Calculated properties

* Ce2Pd4CuGa3 (P-4m2, No. 115): PET-OMat-S (machine-learned potential) cell volume per atom 18.9 Å³/atom
* Ag3CuF8 (R-3m, No. 166): vdW-DF2 cell volume per atom 13.7 Å³/atom
* C6H6Cl2N2O (P-1, No. 2): rVV10 cell volume per atom 11.1 Å³/atom
* TaPt7 (Fm-3m, No. 225): DFT (PBEsol) cell volume per atom 15.2 Å³/atom
* FeCoNi3 (R3m, No. 160), at 16 GPa: DFT (PBEsol) cell volume per atom 9.9 Å³/atom
* Ca6SnSiO2 (P4/mmm), +1.2% biaxial strain in the (110) plane: SOGGA11 cell volume per atom 23.8 Å³/atom
* Ni3Tl2Se2 (R-3m, No. 166): DFT (PBEsol) cell volume per atom 17.5 Å³/atom
* CoNiAgCu (Pmm2, No. 25): DFT (r2SCAN) cell volume per atom 12.7 Å³/atom
* Ti3Co2NiSi3 (Cm, No. 8): DFT (PBEsol) cell volume per atom 14.1 Å³/atom
* Pb2CdS3 (I4/mmm, No. 139): DFT (LDA) cell volume per atom 23.1 Å³/atom
* CsNa2TaSe3O (Cm, No. 8), at 2 GPa: PET-OMat-S (machine-learned potential) cell volume per atom 27.2 Å³/atom
* Rb4BeAsP (Cm, No. 8): PET-MAD-S 1.6 (machine-learned potential) cell volume per atom 37.0 Å³/atom